| Compound | Space group | Functional | Result |
|---|---|---|---|
| Rb2WBr6Cl | No. 141 | HSE | theoretical direct gap Eg^dir 1.23 eV |
| barium diazide | No. 11 | HSE | theoretical direct gap Eg^dir 5.09 eV |
| Rb2Nb3Tc3Te6 | No. 174 | HSE | theoretical direct gap Eg^dir 1.08 eV |
| LiYTe2 | No. 62 | r²SCAN | theoretical direct gap Eg^dir 1.51 eV |
| calcium dicarbide-III | No. 12 | HSE | theoretical direct gap Eg^dir 4.14 eV |
| LiNiCrF6 | No. 102 | GGA-PBE | theoretical direct gap Eg^dir 1.16 eV |
| dimercury oxide | No. 152 | HSE | theoretical direct gap Eg^dir 1.32 eV |
| CsTl2TaO4 | No. 44 | HSE | theoretical direct gap Eg^dir 4.04 eV; mass density 6.58 g/cc |